indium selenide (InSe) (space group Pnnm); HSE; calculated Eg 1.3 eV; vs lab value: InSe (phase not stated): band gap 1.25 eV
WSiO5 (space group C2/c); HSE; calculated Eg 3.9 eV
indium gallium selenide (In10Ga4Se21) (space group P31c); HSE; calculated Eg 1.3 eV
Al2HfO5 (space group Cmcm); HSEsol; calculated Eg 6.8 eV
NaLi2In3Rh4F24 (space group R-3); HSE; calculated Eg 3.6 eV
Al2Te3 (space group Cmc21); HSE; calculated Eg 2.4 eV; vs lab value: Al2Te3 (hexagonal, P63mc): band gap 2.3 eV
Ti29N35 (space group P-1); OFR2; calculated Eg 0.0 eV
GaTi2Nb3O13 (space group P2/m); HSE; calculated Eg 3.6 eV
Ba2BeIn2Se6 (space group Cc); HSE; calculated Eg 2.0 eV
BPH (space group Cm); HSEsol; calculated Eg 2.8 eV
scandium chromium oxide (Sc2Cr3O12) (space group Pbcn); HSE; calculated Eg 3.7 eV
Rb2Th4SbO4(AsO4)5 (space group C2); HSE; calculated Eg 5.4 eV
NaTl4In5Se10 (space group I4/mcm); HSE; calculated Eg 1.3 eV
Hf2SnO5 (space group P-1); HSE; calculated Eg 3.0 eV
hafnium tantalum oxide (Hf2Ta2O9) (space group Ima2); HSE; calculated Eg 4.2 eV
potassium gold telluride (K2Au3Te3) (space group Fdd2); r²SCAN; calculated Eg 0.0 eV
barium calcium beryllium nitride (BaCaBe4N4) (space group P4/nbm), start: r²SCAN; GW (G0W0 from r2SCAN); calculated Eg 3.2 eV
lanthanum copper antimonide (La6Cu7Sb8) (space group R3); r²SCAN; calculated Eg 0.0 eV
Li2CdTiTe4 (space group I-42m); HSE; calculated Eg 1.5 eV
chalcopyrite ZnSnN2; r²SCAN; calculated Eg 0.4 eV
LiNbPd16Zn8Al6 (space group Fm-3m); r²SCAN; calculated Eg 0.0 eV
sodium magnesium aluminum hydride (NaMgAlH6) (space group P-31c); HSE; calculated Eg 4.7 eV
ZrCuSn intermetallic (space group P63/mmc); r²SCAN; calculated Eg 0.0 eV
silver fluoride (AgF) (space group P63/mmc); HSE; calculated Eg 1.5 eV; vs lab value: AgF (Fm-3m): band gap 2.8 eV